Simulation summary

rev-vdW-DF2 gives the decomposition of CH3OH* to CH3O* + H* on the (10-15) surface of ruthenium precovered with ethylbenzene at 1.8 molecules per square nanometer (1.69 nm² cell, PhEt: ethylbenzene) a transition-state O–H bond length for the bond being broken of 1.34 Å, a rigid-slab imaginary frequency at the first-order saddle point, given as a positive number of 1075 cm⁻¹, a q_Bader(ads) at the TS of -0.36 e and a ZPE correction to Ea,fwd of -0.19 eV.
rev-vdW-DF2 gives the surface reaction HCOOH* → HCOO* + H* over Rh(111) in the presence of 1.3 adsorbed acac groups per nm² (1.57 nm² cell, acac: acetylacetonate) a transition-state O–H bond length for the bond being broken of 1.53 Å, a rigid-slab imaginary frequency at the first-order saddle point, given as a positive number of 505 cm⁻¹, a q_Bader(ads) at the TS of -0.41 e and a ZPE correction to Ea,fwd of -0.19 eV.
rev-vdW-DF2 predicts that CHOH* → HCO* + H* on the Si-terminated Mo5Si3(110) surface has a transition-state O–H bond length for the bond being broken of 1.36 Å, a rigid-slab imaginary frequency at the first-order saddle point, given as a positive number of 1409 cm⁻¹, a q_Bader(ads) at the TS of -1.23 e and a ZPE correction to Ea,fwd of -0.19 eV.